Computed values

Au3InSb2 (#139), +1.8% [100]/[001] shear strain | rev-vdW-DF2 | electronic density of states near the Fermi level (within about 0.2 eV) 0.464 states/eV per atom | strain energy Es 0.070 meV per atom | τ 0.066 GPa
TiRuPdPt (Pmmm) | PBEsol | electronic density of states near the Fermi level (within about 0.2 eV) 0.838 states/eV per atom | average Fermi velocity 3.632 10⁵ m/s | polycrystalline shear modulus in the Voigt-Reuss-Hill approximation 134.5 GPa | Hill Young's modulus EH 342.8 GPa | Drude plasma energy ħω_p averaged over directions 5.007 eV | direction-averaged resistivity scaling figure of merit (ρ0λ) 8.606 10⁻¹⁶ Ω m²
Cu3Sn (#194), -1% equibiaxial strain in (0001) | HSE06 (remark: doubtful) | electronic density of states near the Fermi level (within about 0.2 eV) 0.182 states/eV per atom | strain energy Es 1.733 meV per atom
Cu2STe2 (#12), -1.5% equibiaxial strain in (001) | SOGGA | electronic density of states near the Fermi level (within about 0.2 eV) 0.498 states/eV per atom | strain energy Es 1.086 meV per atom | half-trace of the in-plane stress tensor (compression negative) -0.497 GPa
AlMo3TaW3 (#146), lattice parameters set to TaNb3Mo3Al values | HSE06 | electronic density of states near the Fermi level (within about 0.2 eV) 0.711 states/eV per atom
CrB-type BTa, [001] axis strained uniaxially by +0.75% | PBEsol | electronic density of states near the Fermi level (within about 0.2 eV) 0.208 states/eV per atom | average Fermi velocity 6.579 10⁵ m/s | strain energy Es 0.916 meV per atom | σ (uniaxial, tension positive) 3.686 GPa
Be5Ti (#191), lattice parameters set to Be5Hf values | WC | electronic density of states near the Fermi level (within about 0.2 eV) 0.343 states/eV per atom
MoNi3 (Pmmn) | PBEsol | electronic density of states near the Fermi level (within about 0.2 eV) 0.784 states/eV per atom
In5N4P (#160), uniaxial ε_[0001] = -2.25%, ε⊥ = 0 | optB88-vdW | electronic density of states near the Fermi level (within about 0.2 eV) 0.067 states/eV per atom
AsGa2In2N3 (#8) | PBEsol | electronic density of states near the Fermi level (within about 0.2 eV) 0.117 states/eV per atom | polycrystalline shear modulus in the Voigt-Reuss-Hill approximation 35.81 GPa | Hill Young's modulus EH 96.63 GPa | Hill-averaged Poisson ratio 0.349 | estimated Vickers hardness (empirical correlation) 5.407 GPa | longitudinal sound speed in the polycrystalline material 4.928 km/s
V2W (#227) | HSE06 | electronic density of states near the Fermi level (within about 0.2 eV) 0.386 states/eV per atom | polycrystalline shear modulus in the Voigt-Reuss-Hill approximation 104.2 GPa | Hill Young's modulus EH 276.1 GPa | elastic stiffness constant C11 407.5 GPa | elastic stiffness constant C12 189.5 GPa | elastic stiffness constant C44 101.2 GPa
hexagonal diamond Sn (P63/mmc), -1% biaxial strain in the (0001) plane | HSE06 | electronic density of states near the Fermi level (within about 0.2 eV) 0.010 states/eV per atom | strain energy Es 2.329 meV per atom | half-trace of the in-plane stress tensor (compression negative) -1.079 GPa